Computed values

H at an interstitial site in amorphous In-Si oxide (In:Si = 14:1 at. ratio), realization no. 3 of the 152-atom cell by HISS + transition-state theory with r²SCAN prefactors (remark: a learned potential made the glass; the activation energy is too high, to judge by measurements on In-Ga-Zn oxides) -> activation energy of the defect diffusion coefficient, charge +1, 100–400 °C 1.28 eV, lg(D0 / cm² s⁻¹), charge state +1, Arrhenius fit over 100–400 °C -1.3